First-principles data

When the gas-phase dissociative electron attachment e⁻ + SiH2Et2 → SiHEt2⁻ + H is calculated with CCSD(T)//ωB97X-D3(BJ) (remark: not checked against measurements), the thermochemical threshold energy at 0 K is 2.88 eV.

We ran ωB97M-V//ωB97X-D3(BJ) on electron-impact ion-pair formation from gas-phase InF(OH) yielding InF⁺ and OH⁻ (remark: not checked against measurements) and found that its thermochemical threshold energy at 0 K is 9.78 eV.